MACE-MPA-0+D3(BJ) (machine-learned potential) run on PbLaPSe in R3m, rhombohedral finished: ΔHf = -1.07 eV atom⁻¹
BEEF-vdW run on Pu2InGa in P4/mmm finished: ΔHf = -0.38 eV atom⁻¹
HSE06+D3(BJ) run on Zr3Pt2S7Se3 in P3m1, trigonal finished: calculated smallest direct gap = 1.333 eV
PBEsol+DMFT run on MnIrCoAl in P4/nmm, tetragonal, ε = +2.4% along [001], all other strain components zero finished: calculated energy band gap = 0.00 eV
HSE06 run on Y3Sc3C2 in C2/m, C2/m order with 50% unlike pairs (remark: doubtful: it includes the strain energy of another functional's geometry) finished: energy relative to the ordered C2 structure = -14.27 meV per atom
r²SCAN run on CaRuNi3O8 in R-3m finished: density = 4.676 g/cm3, mean NN distance = 1.951 Å, a-axis length = 5.764 Å, cell length c = 16.48 Å, mean distance between the calcium site and the 6 closest atoms = 2.382 Å
r²SCAN run on Fr4MgP2 in R-3m finished: Debye temperature from elastic constants = 93.02 K
GAM run on Fe6ZnGe in P4/mmm, tetragonal finished: electronic density of states near the Fermi level (within about 0.2 eV) = 0.713 states/eV per atom, spin polarisation of the electronic states near the Fermi level = -44.97 %, largest local magnetic moment (spin contribution) = 2.744 Bohr magnetons
LDA run on Hf4CB in I41md, tetragonal, at the lattice parameters of Hf4CN finished: calculated energy band gap = 0.00 eV
PBEsol run on AlSb in Cmcm, orthorhombic finished: electronic density of states near the Fermi level (within about 0.2 eV) = 0.334 states/eV per atom, average vF = 8.460 10⁵ m/s
r²SCAN run on NaBaHgBi in F-43m, cubic, (111) biaxial strain, ε = +1.5% (remark: doubtful) finished: directionally averaged hole effective mass (harmonic mean) = 0.775 m_e
TASK run on Al4Te3Se3 in Cm, on the lattice of Al4Te3S3 finished: calculated smallest direct gap = 3.417 eV